Computed values

[ωB97M-V//r²SCAN+rVV10] α-AlF3(01-12) at its fivefold site, reaction AlH* + F* + SiH4(g) → AlH2* + SiH3F(g) at a top Al atom (originally bonded to 5 F), 1.92 nm² cell (remark: not checked against measurements; a state may be metastable): energy of reaction for ligand uptake = 1.15 eV
[ωB97M-V//r²SCAN+rVV10] chlorinated m-HfO2(-111) with 9.2 Cl/nm², reaction Hf(dmae)* + Cl* + Hdmae(g) → Hf(dmae)2* + HCl(g) (dmae = 2-dimethylaminoethoxide) at a top Hf atom (originally bonded to 4 O and 3 Cl), surface area of 1.31 nm² per cell (remark: not checked against measurements; includes the strain of a crowded layer; may include a rearrangement of the surface): energy of reaction for ligand uptake = -0.39 eV
[r²SCAN+rVV10] amorphous Al2O3 with 7.2 F/nm², reaction Al(py)* + pyridine(g) → Al(py)2* (py = pyridine) at a top Al atom (originally bonded to 2 O and 2 F), surface area of 1.11 nm² per cell (remark: not checked against measurements; a state may be metastable; crowded by its periodic images; one patch of a glass that a learned potential made; the surface is metastable, as it has a lower form): energy of reaction for ligand uptake = -0.77 eV